Simulation summary

Pt-Ni-Al compound Pt2NiAl4 in R-3m, #166, (10-10) face, film thickness 3.6 Å; DFT (LDA); electronic density of states near the Fermi level (within about 0.2 eV) 0.541 states/eV per atom
scandium indium aluminum nitride ScInAl2N4 in P3m1, #156; DFT-PBEsol; calculated E_g 1.67 eV
nickel gold antimonide NiAu2Sb6 in P-31m, #162; DFT-r2SCAN; formation energy per atom -0.03 eV/atom
Hf3Zr2CN4 in R3m, #160, neutral C antisite on the N site (C_N) (site 2 of 4), 30-atom cell, μ_i = μ_i(pure element); DFT-HSE06 (remark: doubtful: it includes the strain energy of another functional's geometry); defect formation energy 1.32 eV
Ni-Pd-Pt-Sn compound NiPd3Pt4Sn4 in Cm, #8; PET-OMat-S (machine-learned potential); formation energy per atom -0.41 eV/atom
W-Ta compound W5Ta4 in I4/mmm, #139; EAM (force field); mean atomic volume 16.7 Å^3/atom
ScSbSe in P4/nmm, #129, (110) face, film thickness 5.4 Å; DFT (LDA) (remark: doubtful: it includes the strain energy of another functional's geometry); γ_surf 0.63 J m-2
tantalum vanadium telluride TaV3Te8 in P-6m2, #187, neutral vanadium antisite on the Te site (site 2 of 4), simulation box of 36 atoms; DFT (LDA); electronic density of states near the Fermi level (within about 0.4 eV) 0.655 states/eV per atom; degree of spin polarisation around E_F -14.51 %; net spin magnetic moment per cell 10.01 Bohr magnetons; maximum site-projected spin moment 2.261 Bohr magnetons
Sn2Ge2Si3 in Cm, #8, Pb incorporated on the Si sublattice (Pb_Si) (site 4 of 6), sublattice concentration 1/18; BEEF-vdW (remark: doubtful: it includes the strain energy of another functional's geometry); energy of substitution 0.50 eV
Ba4Cd4P4Br3Cl in R3m, #160; rev-vdW-DF2 (remark: doubtful); m_h* (harmonic average over directions) 0.366 m₀
tantalum niobium carbide TaNb3C2 in Pmn21, #31, (100) face, film thickness 7.7 Å; DFT-PBEsol; γ_surf 3.48 J m-2
rock-salt YSe in Fm-3m, #225, (001) face, film thickness 8.5 Å; DFT (LDA) (remark: doubtful: it includes the strain energy of another functional's geometry); γ_surf 0.70 J m-2
silver copper tin sulfide Ag2CuSnS4 in I-4, #82, As incorporated on the S sublattice (As_S), 6.25% As doping; DFT-r2SCAN; electronic density of states near the Fermi level (within about 0.4 eV) 0.523 states/eV per atom
chalcopyrite AgAlTe2, Fe incorporated on the Al sublattice (Fe_Al), 25% Fe doping; PBEsol+SOC (remark: doubtful: the moment doesn't fit the electron count, so bands are partly filled on this k-mesh); calculated electronic gap between occupied and empty levels 0.000 eV
KCNS, (010) film, about 13 Å thick; rVV10; calculated direct band gap 4.097 eV
ilmenite NiTiO3, (11-20) face, film thickness 10.0 Å; LDA+U (remark: not the ground state); ionization potential 6.82 eV
Sr-Pt-Bi compound Sr8PtBi5 in I-4, #82, neutral Sr vacancy (V_Sr) (3-fold site), 28-atom cell, μ_i = μ_i(pure element); r²SCAN+SOC (remark: doubtful: it includes the strain energy of another functional's geometry); defect formation energy 3.04 eV
Nb-Rh compound NbRh in P4/mmm, #123, Pd incorporated on the Rh sublattice (Pd_Rh), 25% Pd doping; PBEsol+DMFT; largest lasting magnetic moment of any d shell in the paramagnetic regime 0.087 Bohr magnetons; instantaneous d-shell moment (maximum over sites) 1.736 Bohr magnetons
Hf2Zr2S7Se in P3m1, #156, Br incorporated on the S sublattice (Br_S) (site 1 of 7), sublattice concentration 1/28; rVV10 (remark: doubtful); calculated widest band gap in the vicinity of the Fermi level 0.239 eV
layered perovskite Sr2RuO4 in I4/mmm, (100) surface, 3.8 Å film; HISS+SOC; ionization potential 4.18 eV
titanium copper hydride Ti2CuH2 in I4/mmm, #139, (100) face, film thickness 9.3 Å; optB88-vdW (remark: doubtful: it includes the strain energy of another functional's geometry); γ_surf 1.93 J m-2
PdZn7 in Fm-3m, Mg substituting for Zn (next to 12 Zn), 1 in 28; r²SCAN+SOC (remark: doubtful: it includes the strain energy of another functional's geometry); energy of substitution 0.03 eV
gamma-TeO2 in P212121, #19, Be incorporated on the Te sublattice (Be_Te), sublattice concentration 1/8; SevenNet-0 (machine-learned potential); energy of substitution -1.64 eV
PdIn2 in I4/mcm; DFT-PBEsol; electronic density of states near the Fermi level (within about 0.4 eV) 0.393 states/eV per atom
triclinic CuWO4 in P-1, Nb substituting for W, 1 in 4; PBE0-1/3 (remark: not the ground state; doubtful); calculated widest band gap in the vicinity of the Fermi level 2.788 eV; vs experimental value: undoped CuWO4 (P-1): band gap = 2.3 eV
NaCrSe2 in R3m, S substituting for Se (site 2 of 2), 1 in 14; SevenNet-0 (machine-learned potential); energy of substitution -0.17 eV
Co2PtTe6 in P-31m, (11-20) surface, 13.4 Å film; EV93; electron work function 4.64 eV
lead hafnium oxide PbHfO3 in P21/m, #11, (010) face, film thickness 10.3 Å; DFT-r2SCAN; γ_surf 0.84 J m-2
tantalum niobium silicide TaNb2Si6 in C222, #21; PET-OMat-S (machine-learned potential); arithmetic mean of the Voigt and Reuss shear moduli 126.3 GPa; VRH Young's modulus 305.4 GPa; Poisson's ratio (Hill) 0.209; polycrystalline P-wave velocity 7.166 km/s; aggregate shear-wave velocity V_S 4.345 km/s; elastic-constant Debye temperature T_D 582.7 K
W-Co compound WCo in P63/mmc, #194, Ir incorporated on the Co sublattice (Ir_Co), sublattice concentration 1/18; DFT-r2SCAN; a-axis lattice constant 4.815 Å; lattice constant c 7.763 Å; average of the 12 shortest interatomic distances from the doping site 2.648 Å; ΔV/V (per-atom volumes) 1.161 %
GdOCl in P4/nmm, S substituting for Cl, 1 in 8; DFT-PBEsol; net spin magnetic moment per cell 57 Bohr magnetons; maximum site-projected spin moment 6.853 Bohr magnetons
samarium thallium sulfide SmTlS2 in R-3m, #166, Bi incorporated on the Sm sublattice (Bi_Sm), sublattice concentration 1/7; DFT-PBEsol; energy of substitution 3.60 eV